Simulation summary

According to ωB97M(2)//PBE0-D3(BJ), the gas-phase reaction [GaMe2(NEt2)]2 → 2 GaMe2(NEt2) (remark: not checked against measurements) has a ΔH_diss(298 K) of 192.1 kJ mol⁻¹.
At the PBEsol level, oxygen diffusing interstitially in NiSi₂ (Fm3̄m, no. 225) (path: the lowest for long-range travel) (remark: not checked against measurements) shows an activation energy for migration under hydrostatic strain, volume change -1.5% of 0.695 eV, an activation energy for migration under hydrostatic strain, volume change +1.5% of 0.775 eV, a minimum hopping barrier among orientations at ε_biaxial = -2% in the (001) plane of 0.729 eV, a minimum hopping barrier among orientations at ε_biaxial = +2% in the (001) plane of 0.811 eV, a migration energy at -1% strain under uniaxial stress along [100], most favorable orientation of 0.746 eV and a migration energy at +1% strain under uniaxial stress along [100], most favorable orientation of 0.750 eV.
According to r2SCAN+rVV10, the reaction [C2H3O2]* + HfCl4 → Cl* + [C2H3O2]HfCl3* at a full inhibitor layer of acetic acid (bound by AcOH + OH* → C2H3O2* + H2O; 3.9 per nm²), less one molecule per cell, on amorphous Ta2O5 with 4.7 OH per nm² (1.27 nm² cell) (remark: not checked against measurements; in the adsorbed product the ligand only bridges to the surface; one patch of a glass that a learned potential made; the slab has a lower form) has a final-state energy with products adsorbed, relative to reactants at infinite separation of -2.06 eV.
According to transition-state theory on RPBE, a single Ru adatom at an A step (with a square microfacet) of fcc Co(111) (remark: the same calculation in r2SCAN+rVV10 missed its lab check on barriers) has a periphery-diffusion hopping rate per path along the foot of the step at 25 °C of 1e+08 s⁻¹, a periphery-diffusion hopping rate per path along the foot of the step at 100 °C of 8e+08 s⁻¹, a periphery-diffusion hopping rate per path along the foot of the step at 250 °C of 8.1e+09 s⁻¹ and a periphery-diffusion hopping rate per path along the foot of the step at 400 °C of 2.9e+10 s⁻¹.